DFT results

| crystal | space group | case | measured | functional | remark | γ$_{surf}$ [J/m^2] |
|---|---|---|---|---|---|---|
| (0001)-oriented hexagonal Mn$_3$Ir surface | P6$_3$/mmc, #194 | slab thickness = 6.0 Å | - | GGA-PBEsol | doubtful | 3.2 |
| (010)-oriented monoclinic In$_2$AlPAs$_2$ surface | Cm, #8 | slab thickness = 6.3 Å | - | r²SCAN | doubtful: it includes the strain energy of another functional's geometry | 0.7 |
| orthorhombic tridymite (SiO$_2$) | C222$_1$, #20 | (110) surface, slab thickness = 13.1 Å | SiO2 (phase not stated): mean surface energy = 0.287 J/m² (surface free energy in vacuo) | GGA-PBEsol | - | 1.9 |
| (001)-oriented monoclinic CuP$_2$ surface | P2$_1$/c, #14 | slab thickness = 10.5 Å | - | MACE-MPA-0 (machine-learned potential) | - | 0.9 |
| (100)-oriented tetragonal Sr$_2$MgWO$_6$ surface | - | slab thickness = 5.6 Å | - | r²SCAN | doubtful: it includes the strain energy of another functional's geometry | 1.2 |
| (110)-oriented tetragonal Na$_4$H$_3$F surface | P4/mmm, #123 | slab thickness = 11.8 Å | - | PET-OMat-S (machine-learned potential) | - | 0.2 |
| (010)-oriented orthorhombic TiMo surface | Cmme, #67 | slab thickness = 4.5 Å | - | PET-OMat-S (machine-learned potential) | - | 2.1 |
| NbWMo2 | Cmm2 | (010) surface, 4.5 Å film | - | r2SCAN+rVV10 | - | 3.2 |
| NiWO4 | P2/c | (001) surface, 4.9 Å film | - | GGA-PBEsol | - | 1.2 |
| Ta3CN2 | Amm2 | (010) surface, 18.3 Å film | - | MACE-MPA-0 (machine-learned potential) | - | 2.3 |
| (10$\bar{1}$0)-oriented trigonal NiZnSn$_2$ surface | P$\bar{3}$m1, #164 | slab thickness = 14.4 Å | - | GGA-PBE | doubtful: it includes the strain energy of another functional's geometry | 0.7 |
| Cd4As2S | P3m1 | (11-20) surface, 11.1 Å film | - | PET-OMat-S (machine-learned potential) | - | 0.2 |
| (11$\bar{2}$0)-oriented ferroelectric LiNbO$_3$ surface | - | slab thickness = 10.4 Å | - | SevenNet-l3i5 (machine-learned potential) | - | 0.9 |
| monoclinic Nb6C5 | C2/m | (110) surface, 4.5 Å film | - | PET-OMAD-S (machine-learned potential) | - | 2.9 |
| HgZnTe2 | R3m | (11-20) surface, 6.7 Å film | - | GGA-PBEsol | - | 0.2 |
| NbTaMo2 | Fm-3m | (110) surface, 6.8 Å film | - | PET-OMAD-S (machine-learned potential) | - | 2.8 |